DFT results

Compound, Symmetry, Method, Orientationally averaged effective hole mass (harmonic average) [m₀]
CaS2, Immm, r²SCAN+D3(BJ), 0.507